Calculated properties

Formula	Symmetry	Theory	Bulk modulus [GPa]
ordered Sr₂PCl₀.₅Br₀.₅	P2/m, No. 10	DFT (LDA)	39